Calculated properties

At the r²SCAN level, La3SbS3 in Cc shows an energy relative to competing phases of 60 meV/atom. According to r²SCAN+U, NaNi2MnO6 in C2, #5 has an energy relative to competing phases of 34 meV/atom. At the r²SCAN level, LaRhSi2As in I4mm, #107 shows an energy relative to competing phases of 187 meV/atom and a DOS at the Fermi level of 0.29 per eV per atom. According to r²SCAN, Re2Pd2Ag in P-3m1, #164 has an energy relative to competing phases of 44 meV/atom and a DOS at the Fermi level of 0.76 per eV per atom. At the HSE06+D3 level, Zn2ScO2N in P-3m1, #164 shows an energy relative to competing phases of 26 meV/atom. At the r²SCAN level, BiPO4 in Pbcn, #60 shows an energy relative to competing phases of 32 meV/atom. According to r²SCAN, BaLaPt2 in Pmmn, #59 has an energy relative to competing phases of 17 meV/atom and a DOS at the Fermi level of 0.59 per eV per atom. At the r²SCAN level, Pb5Sn4Te10 in R-3m, #166 shows an energy relative to competing phases of 20 meV/atom and a DOS at the Fermi level of 0.51 per eV per atom. At the r²SCAN level, Na4BaO3 in R-3 shows an energy relative to competing phases of 51 meV/atom. At the r²SCAN level, K2Na2Mg3H10 in I4/mmm, #139 shows an energy relative to competing phases of 34 meV/atom. According to r²SCAN, PdAu5Cd in Cm, #8 has an energy relative to competing phases of 23 meV/atom. According to r²SCAN, BaCdZnO3 in C2/m, #12 has an energy relative to competing phases of 44 meV/atom. At the r²SCAN level, CaAl2ThO6 in R32, #155 shows an energy relative to competing phases of 32 meV/atom. According to r²SCAN+rVV10, LiGaO2 in Pmc21, #26 has an energy relative to competing phases of 7 meV/atom. According to r²SCAN, BaAg2Cl4 in I422, #97 has an energy relative to competing phases of 56 meV/atom. At the r²SCAN level, Ca3AlP3 in Cmce, #64 shows an energy relative to competing phases of 23 meV/atom. At the r²SCAN+rVV10 level, Ba2CaF6 in P-3, #147 shows an energy relative to competing phases of 23 meV/atom. At the r²SCAN level, NaTeF5 in Cm, #8 shows an energy relative to competing phases of 16 meV/atom. At the r²SCAN level, rock-salt ScS in Fm-3m, #225 shows an energy relative to competing phases of 16 meV/atom and a DOS at the Fermi level of 0.51 per eV per atom. At the r²SCAN level, Hg3Se2Cl2 in I213, #199 shows an energy relative to competing phases of -56 meV/atom. According to vdW-DF-cx, Be4TeSe3 in R3m, #160 has an energy relative to competing phases of 35 meV/atom. According to r²SCAN+U, BiMn2O6 in P-31m, #162 has an energy relative to competing phases of 5 meV/atom. According to r²SCAN, Lu2SF4 in P4/mbm, #127 has an energy relative to competing phases of 39 meV/atom. At the GGA-PBE level, KLiPt3Ga4 in P4/mmm, #123 shows an energy relative to competing phases of 23 meV/atom and a DOS at the Fermi level of 0.38 per eV per atom. At the r²SCAN level, BaMgAg2 in Cmcm shows an energy relative to competing phases of 7 meV/atom and a DOS at the Fermi level of 0.42 per eV per atom. According to r²SCAN, SrLaAl4 in P6/mmm, #191 has an energy relative to competing phases of 22 meV/atom. At the r²SCAN+rVV10 level, Ir4Cd2B3 in Pmm2 shows an energy relative to competing phases of 19 meV/atom and a DOS at the Fermi level of 0.23 per eV per atom. At the r²SCAN level, CaY2CF4 in R-3m, #166 shows an energy relative to competing phases of 11 meV/atom. At the r²SCAN level, LaFeH7 in R3m, #160 shows an energy relative to competing phases of -2 meV/atom. According to r²SCAN, CaNi2Si2 in I4/mmm, #139 has an energy relative to competing phases of 146 meV/atom, a cohesive energy Ec of 4.65 eV per atom and a DOS at the Fermi level of 0.46 per eV per atom. According to r²SCAN, LiAl3B2O8 in Pmc21, #26 has an energy relative to competing phases of 35 meV/atom. According to r²SCAN, ZrCoSn in Pnma, #62 has an energy relative to competing phases of 53 meV/atom.